First-principles data

## cubic Li2Pd3B (P4332, cubic), r2SCAN structure
r2SCAN with spin–orbit coupling results
vF (Fermi-surface average): 3.59 ×10⁵ m/s

## cubic Laves phase LaOs2, r2SCAN structure
HSE06 results
vF (Fermi-surface average): 5.11 ×10⁵ m/s

## α-ZrSi (Pnma, orthorhombic), r2SCAN structure, axes b < c < a
r2SCAN results
vF (Fermi-surface average): 5.18 ×10⁵ m/s

## NaPd3O4 (Pm-3n), r2SCAN structure
r2SCAN with spin–orbit coupling results
vF (Fermi-surface average): 3.53 ×10⁵ m/s

## Cu (Fm-3m), r2SCAN structure
r2SCAN results
vF (Fermi-surface average): 11.5 ×10⁵ m/s

## monoclinic Hg2AsF6 (C2/m, monoclinic), r2SCAN structure, axes a < c < b
LAK results
remark: without dispersion, so weakly bound layers or chains may lie too far apart
vF (Fermi-surface average): 13.0 ×10⁵ m/s

## TiRuGe (Ima2), r2SCAN structure, axes c < a < b
LAK results
vF (Fermi-surface average): 2.61 ×10⁵ m/s

## Ta2PdSe6 (C2/m), r2SCAN structure, axes b < c < a
PBEsol results
remark: without dispersion, so weakly bound layers or chains may lie too far apart
vF (Fermi-surface average): 4.12 ×10⁵ m/s

## Sr2Au6Ga3 (R-3c), r2SCAN structure
HSE06 results
vF (Fermi-surface average): 7.29 ×10⁵ m/s

## tetragonal Pd5InSe (P4/mmm, tetragonal), r2SCAN structure
LAK results
vF (Fermi-surface average): 4.41 ×10⁵ m/s

## Ta5GeB2 (I4/mcm), r2SCAN structure
LAK results
vF (Fermi-surface average): 5.26 ×10⁵ m/s

## rhombohedral SnP3 (R-3m, rhombohedral), r2SCAN structure
r2SCAN with spin–orbit coupling results
vF (Fermi-surface average): 7.57 ×10⁵ m/s